Calculated properties

compound  space group  functional  result  measured
Mg3Te2Se  Cc  r2SCAN+rVV10  crystallographic density Dx 3.67 g/cc; energy relative to competing phases 18 meV per atom; cohesive energy per atom 3.35 eV per atom  -
Na4Ge2Si3O12  R-3c, no. 167  r2SCAN  crystallographic density Dx 3.69 g/cc; energy relative to competing phases 24 meV per atom; cohesive energy per atom 5.27 eV per atom  -
zinc-blende cadmium sulfide  F-43m, no. 216  r2SCAN+rVV10  crystallographic density Dx 4.79 g/cc; energy relative to competing phases -393 meV per atom; cohesive energy per atom 2.99 eV per atom  density = 4.835 g/cm³ (sphalerite, 298 K, X-ray density); CdS (phase not stated): cohesive energy = 128 kcal/mol (atomization energy per formula unit)
CrGeSbO6  P42nm, no. 102  r2SCAN+U  crystallographic density Dx 6.15 g/cc; energy relative to competing phases -1 meV per atom  -
Zn2BeO3  Cc, no. 9  r2SCAN  crystallographic density Dx 5.28 g/cc; energy relative to competing phases 49 meV per atom; cohesive energy per atom 4.58 eV per atom  -
NaCa26O27  Fm-3m, no. 225  r2SCAN0  crystallographic density Dx 3.38 g/cc; energy relative to competing phases 37 meV per atom  -
LuCuIn  P-62m, no. 189  r2SCAN  crystallographic density Dx 9.87 g/cc; energy relative to competing phases -40 meV per atom; cohesive energy per atom 4.00 eV per atom; electronic density of states at the Fermi level N(EF) 0.32 per eV per atom  -
Sr5CaO6  C2/m, no. 12  r2SCAN  crystallographic density Dx 4.78 g/cc; energy relative to competing phases 17 meV per atom; cohesive energy per atom 5.34 eV per atom  -
lanthanum hafnate pyrochlore  -  r2SCAN  crystallographic density Dx 7.93 g/cc; energy relative to competing phases -70 meV per atom; cohesive energy per atom 7.53 eV per atom  density = 7.84 g/cm³ (pyrochlore)
SrLaAl3O7  Cmm2, no. 35  r2SCAN  crystallographic density Dx 4.28 g/cc; energy relative to competing phases 1 meV per atom; cohesive energy per atom 6.47 eV per atom  -
MgAs4  P41212  r2SCAN+rVV10  crystallographic density Dx 4.65 g/cc; energy relative to competing phases -43 meV per atom; cohesive energy per atom 3.11 eV per atom  density = 4.62 g/cm³
Mg2CdZnSe4  I-42m, no. 121  r2SCAN+rVV10  crystallographic density Dx 4.40 g/cc; energy relative to competing phases 17 meV per atom; cohesive energy per atom 3.28 eV per atom  -
InSiSb  P-3m1, no. 164  r2SCAN+rVV10  crystallographic density Dx 4.99 g/cc; energy relative to competing phases 233 meV per atom; cohesive energy per atom 3.32 eV per atom; electronic density of states at the Fermi level N(EF) 0.09 per eV per atom  -
Hg7Cd8RuTe8S8  P1, no. 1  r2SCAN+rVV10  crystallographic density Dx 6.59 g/cc; energy relative to competing phases 146 meV per atom; cohesive energy per atom 2.45 eV per atom  -
Mg11Mn2O13  P-1, no. 2  r2SCAN+U  crystallographic density Dx 3.90 g/cc; energy relative to competing phases 14 meV per atom  -
CuAuGa2Te2Se2  C2, no. 5  r2SCAN+rVV10  crystallographic density Dx 6.63 g/cc; energy relative to competing phases 77 meV per atom; cohesive energy per atom 3.39 eV per atom  -
ScInTe3  R3m, no. 160  vdW-DF-cx  crystallographic density Dx 6.00 g/cc; energy relative to competing phases 60 meV per atom  -
KGaTe  Cmcm, no. 63  r2SCAN+rVV10  crystallographic density Dx 4.11 g/cc; cohesive energy per atom 2.90 eV per atom; electronic density of states at the Fermi level N(EF) 0.045 per eV per atom  -
ZnSnAsP  I212121  r2SCAN  crystallographic density Dx 5.04 g/cc; energy relative to competing phases 5 meV per atom; cohesive energy per atom 3.00 eV per atom  -
PbZr2O2  I4/mmm, no. 139  PBEsol  crystallographic density Dx 8.78 g/cc; energy relative to competing phases 93 meV per atom; electronic density of states at the Fermi level N(EF) 0.53 per eV per atom  -
Tb2SeS  R3m, no. 160  r2SCAN  crystallographic density Dx 7.80 g/cc; energy relative to competing phases -4 meV per atom; electronic density of states at the Fermi level N(EF) 0.13 per eV per atom  -
T′-La2PdO4  -  r2SCAN  crystallographic density Dx 7.16 g/cc; energy relative to competing phases 43 meV per atom; cohesive energy per atom 6.15 eV per atom; electronic density of states at the Fermi level N(EF) 0.39 per eV per atom  density = 7.177 g/cm³ (powder, X-ray)
zinc-blende scandium phosphide  -  r2SCAN  crystallographic density Dx 2.43 g/cc; cohesive energy per atom 4.86 eV per atom  ScP (Fm-3m): cohesive energy = 1062 kJ/mol (heats of formation); ScP (NaCl type, Fm-3m): density = 3.365 g/cm³ (powder, x-ray density)
Ca4ZrN4  P-1, no. 2  r2SCAN+rVV10  crystallographic density Dx 3.38 g/cc; energy relative to competing phases 2 meV per atom; cohesive energy per atom 5.15 eV per atom  -